Computed values

[r2SCAN] LaTh3Zn2 (Fmm2), (110) surface, 9.7 Å film: work function = 3.23 eV
[PBEsol] MnP-type nickel monosilicide(1 0 0) surface, slab thickness = 5.1 Å: work function = 4.94 eV [measured: NiSi (Pnma): work function = 4.82 eV]